r2SCAN run on InGaZnO₄ in No. 10, Nᵢ diffusion, with its cations ordered, path: the lowest for long-range travel along one line, charge -1 (remark: a rival form or path lies close; not checked against measurements) finished: lowest principal value of the migration dipole tensor, P_saddle − ⟨P_ground⟩ with the ground state averaged over its orientations (positive when it dilates the lattice) = -4.6 eV, intermediate principal value of the saddle-point elastic dipole tensor relative to the orientation-averaged ground state (positive = expansive) = -3.6 eV, largest principal value of the saddle-point elastic dipole tensor relative to the orientationally averaged ground-state dipole tensor (positive for lattice expansion) = 5.5 eV
r2SCAN run on Mo in Im-3m, Zr migration by the vacancy mechanism, path: the lowest for long-range travel, on Mo's site, paired with a vacancy of Mo (remark: the same calculation in PBEsol missed its lab check) finished: lowest principal value of the migration dipole tensor, P_saddle − ⟨P_ground⟩ with the ground state averaged over its orientations (positive when it dilates the lattice) = -4.3 eV, intermediate principal value of the saddle-point elastic dipole tensor relative to the orientation-averaged ground state (positive = expansive) = 1.6 eV, largest principal value of the saddle-point elastic dipole tensor relative to the orientationally averaged ground-state dipole tensor (positive for lattice expansion) = 3.3 eV
HSE06 run on MgO, Bᵢ diffusion, path: the lowest for long-range travel, charge +3 (remark: not checked against measurements) finished: lowest principal value of the migration dipole tensor, P_saddle − ⟨P_ground⟩ with the ground state averaged over its orientations (positive when it dilates the lattice) = -6.7 eV, intermediate principal value of the saddle-point elastic dipole tensor relative to the orientation-averaged ground state (positive = expansive) = 4.6 eV, largest principal value of the saddle-point elastic dipole tensor relative to the orientationally averaged ground-state dipole tensor (positive for lattice expansion) = 20.4 eV
r2SCAN run on W, W-vacancy-assisted migration of W-site Co, path: the lowest for long-range travel (remark: the same calculation in PBEsol missed its lab check) finished: lowest principal value of the migration dipole tensor, P_saddle − ⟨P_ground⟩ with the ground state averaged over its orientations (positive when it dilates the lattice) = -5.9 eV, intermediate principal value of the saddle-point elastic dipole tensor relative to the orientation-averaged ground state (positive = expansive) = 2.6 eV, largest principal value of the saddle-point elastic dipole tensor relative to the orientationally averaged ground-state dipole tensor (positive for lattice expansion) = 3.1 eV